crystal & space group & theory & result \\
\hline
Ru7IrO16 & Immm & r²SCAN & field gradient Vzz (Ir) -20.2 ×10²¹ V/m²; field gradient's asymmetry (Ir) 0.86; quadrupole coupling size (Ir) 398 MHz; highest NQR line (Ir) 222 MHz \\
AgAuLaPd & R3m, #160 & r²SCAN & field gradient Vzz (Au) 18.2 ×10²¹ V/m²; field gradient's asymmetry (Au) 0.00 \\